Within HSE06 hybrid DFT, BaS2 (C2/c) is found to have a calculated Eg (direct) of 2.75 eV.